Calculated properties

## amorphous SiO2 with 4.1 OH per nm², C atom (in C7H18NSi, which has no bond to the surface; bonded to 2 H, N and C; one of 2 alike) of reacted trimethyl(pyrrolidino)silane (turned into C7H18NSi (with H from the slab, with no bond to the surface)), coverage 0.69 per nm²
r2SCAN ΔSCF on r2SCAN+rVV10 geometries results
remark: its lab check passed, but had no case like this; one small patch, and a learned potential made the glass; the surface is metastable, as it has a lower form; other products may be lower
core-level C 1s binding energy (from the vacuum level of the adsorbate-free surface, calibrated to one measured line): 291.71 eV

## bare, unpassivated (001) surface of the monoclinic polymorph of HfO2, C atom (in C2H3O; bonded to O and C, and to O of the surface) of reacted acetic acid (split into C2H3O (on Hf and O) and OH (on Hf)), coverage 0.95 per nm²
r2SCAN ΔSCF on r2SCAN+rVV10 geometries results
remark: its lab check passed, but had no case like this; the surface is metastable, as it has a lower form; other products may be lower; less sure, as electrons probably drifted into a level that the hole pulls down
core-level C 1s binding energy (from the vacuum level of the adsorbate-free surface, calibrated to one measured line): 294.95 eV